Crystal	Space group	Case	Theory	Result
Cs<sub>2</sub>NaSbO<sub>4</sub>	#82	at a pressure of 1.5 GPa	HSE06+BSE	lowest direct exciton binding energy 1.363 eV; lowest optically allowed excitonic transition energy 3.861 eV; refractive index at 589 nm including excitonic effects 1.854
Co5Ni3	Cmmm	+0.75% uniaxial strain along [100]	GGA-PBEsol	magnetization M 1.25 μ_B/atom